DFT results

SnSiO4 (Pc, monoclinic), +3% uniaxial strain along [010] by PBE+D3(BJ)+SOC (remark: doubtful) → orientationally averaged effective hole mass (harmonic average) 4.481 m_e
Cd7S2Se5 (Immm, orthorhombic) by PBE → volume 22.9 Å^3/atom
tungsten dioxide, nanosheet by HSE06 → calculated lowest direct bandgap 2.784 eV
Zr3Ge3N8 (R3) by r2SCAN → volume 12.8 Å^3/atom
In2AsP (P3m1, trigonal), +2% biaxial strain in the (0001) plane, other dimensions held by r2SCAN → mean NN distance 2.613 Å, minimum distance from P to its nearest neighbors 2.587 Å, longest P–X distance (X = first-shell neighbor) 2.622 Å
CdB2HfO6 (R-3, rhombohedral) by AM05 → calculated lowest direct bandgap 4.543 eV
lutetium niobate (P-4m2, tetragonal), on the lattice of ScNbO4 by PBEsol → mean NN distance 2.050 Å, average Lu-site bond length (4 nearest neighbors) 2.104 Å
MnFePtNi5 (Immm, orthorhombic), +1% uniaxial strain along [001] by PBEsol → cell length a 5.047 Å, b-axis lattice constant 5.047 Å, lattice parameter c 7.211 Å, crystallographic density Dx 10.84 g/cm^3, mean NN distance 2.523 Å, minimum distance from Ni to its nearest neighbors 2.523 Å